Computed values

r2SCAN run on Mn4GaZn [Cmmm] finished: theoretical bandgap = 0.0 eV
B3LYP run on Cd4HgZnTe6 [No. 156] (remark: doubtful: differences from other cells or methods may come from unequal k-meshes, smearings or other settings) finished: theoretical bandgap = 1.5 eV
B1WC run on ScY2GaN4 [Cmmm] finished: theoretical bandgap = 1.6 eV
HSE06+D3(BJ) run on TaNb5C3Te6 [No. 8], on the lattice of TaNb5C3Se6 finished: theoretical bandgap = 0.0 eV
rev-vdW-DF2+U run on C10H24Cu2N4O8 [No. 2], at 1 GPa (remark: not the ground state) finished: theoretical bandgap = 1.2 eV
HSE06 run on BaLaNiPO6 [No. 8] finished: theoretical bandgap = 4.0 eV
PBEsol run on Cu2HgGa2S5 [No. 8] finished: theoretical bandgap = 0.0 eV
HSE06 run on PtPdV6Si4 [No. 6] finished: theoretical bandgap = 0.0 eV
rVV10 run on C5H12Cl2N4OZn [P-1], at 1.5 GPa finished: theoretical bandgap = 4.1 eV
HSE06+D3 run on C4H5N3O2 [P1], +3% uniaxial strain along [100] finished: theoretical bandgap = 3.4 eV
M06-SX run on PbCdSeTe [No. 115], on the lattice of HgCdSeTe finished: theoretical bandgap = 0.8 eV
LDA run on Ga3PAs2 [No. 119] finished: theoretical bandgap = 0.6 eV